Calculated properties

K3Ni2TaO6 in C2/m, neutral O-site vacancy by r2SCAN+U -> change in net spin moment caused by a single vacancy -2 μB
Rb2Mg3Mo6O16 in P-3m1 by r2SCAN -> area-averaged γ of the equilibrium crystal shape (ECS) 0.64 J m-2, proportion of the equilibrium particle surface occupied by the dominant facet type 64 %, ECS flatness 3.63, elongation of the equilibrium crystal habit 1, energy of formation of a 5 nm nanocrystal -2.212 eV atom⁻¹
HfTl (010) surface in Cmcm by PBEsol -> work function 4.60 eV
TaO2F in P3_121 by HSE06 -> mean atomic volume 15.0 Å^3/atom
N2O in Pnma, N-site C by the study of a defect (r2SCAN+rVV10, against HSE06's band edges) -> defect formation energy at mid-gap under the most favorable growth conditions 4.13 eV
NiPtSn (0001) surface in P6_3/mmc by r2SCAN (remark: on the NiSn side of (0001), with the saddle 0.01 eV below the gas) -> r²SCAN barrier height E_b for dissociative chemisorption of gaseous H2S 0.00 eV
Ni2Ga3 in P-3m1, neutral Ni-site vacancy by r2SCAN -> change in net spin moment caused by a single vacancy 0.00 μB
CsRbSn2P2 in P3m1 by HSE06 -> computed E_g (direct) 1.11 eV, computed electronic band gap E_g with SOC included 1.10 eV
double perovskite La2MgTiO6 (010) surface by r2SCAN -> specific surface energy 1.26 J m-2
K4Cu3NiS5 in Pm, (302) surface by r2SCAN -> specific surface energy 0.26 J m-2
CsPa3O2N4 (0001) surface in P-3m1 by r2SCAN+rVV10 -> ionisation energy 1.39 eV
Sc2Fe2RuAl in C2/m by r2SCAN (remark: the magnetic order is undecided) -> magnetic moment per atom 0.00 μB per atom